r2SCAN meta-GGA predicts that rhombohedral CsBi(SeO4)2 [R-3, rhombohedral] (remark: without LO-TO splitting) has a highest optical phonon frequency at Γ of 959 1/cm. r2SCAN+U predicts that monoclinic BaNiRuO6 [C2, monoclinic] (remark: has imaginary modes; without LO-TO splitting) has a highest optical phonon frequency at Γ of 728 1/cm. r2SCAN meta-GGA gives trigonal LaZrSbO6 [P-31c, trigonal] (remark: without LO-TO splitting) a highest optical phonon frequency at Γ of 675 1/cm. r2SCAN meta-GGA gives hexagonal ScMn6Ge6 [P6/mmm, hexagonal] (remark: without LO-TO splitting) a highest optical phonon frequency at Γ of 344 1/cm. r2SCAN meta-GGA predicts that Ag3PdSc3O8 [C2/m] (remark: without LO-TO splitting) has a highest optical phonon frequency at Γ of 608 1/cm. r2SCAN+rVV10 predicts that triclinic AsS5F [P1, triclinic] (remark: has imaginary modes; without LO-TO splitting) has a highest optical phonon frequency at Γ of 555 1/cm. r2SCAN+rVV10 gives rhombohedral HgP2 [R3m, rhombohedral] (remark: without LO-TO splitting) a highest optical phonon frequency at Γ of 539 1/cm. r2SCAN meta-GGA gives Cu3AsO4 [P-43m] (remark: has imaginary modes; without LO-TO splitting) a highest optical phonon frequency at Γ of 706 1/cm. r2SCAN meta-GGA gives orthorhombic copper silver selenide [Cmcm, orthorhombic] (remark: without LO-TO splitting) a highest optical phonon frequency at Γ of 218 1/cm. r2SCAN meta-GGA predicts that orthorhombic BaPtP2O7 [Pnma, orthorhombic] (remark: has imaginary modes; without LO-TO splitting) has a highest optical phonon frequency at Γ of 1247 1/cm. r2SCAN meta-GGA predicts that GdBi2O4Br [P4/mmm] (remark: without LO-TO splitting) has a highest optical phonon frequency at Γ of 534 1/cm. r2SCAN+U gives monoclinic Mn2WO5 [C2/c, monoclinic] (remark: has imaginary modes; without LO-TO splitting) a highest optical phonon frequency at Γ of 839 1/cm. r2SCAN+U gives Na2NiVF7 [Imma] (remark: has imaginary modes; without LO-TO splitting) a highest optical phonon frequency at Γ of 586 1/cm. r2SCAN+U predicts that orthorhombic CrVW2O8 [Cmmm, orthorhombic] (remark: has imaginary modes; without LO-TO splitting) has a highest optical phonon frequency at Γ of 818 1/cm. r2SCAN meta-GGA predicts that tetragonal Na2CaV4O12 [P4/nbm, tetragonal] (remark: without LO-TO splitting) has a highest optical phonon frequency at Γ of 986 1/cm. r2SCAN meta-GGA predicts that tetragonal Cs3PdH5 [P4/mbm, tetragonal] (remark: without LO-TO splitting) has a highest optical phonon frequency at Γ of 1871 1/cm.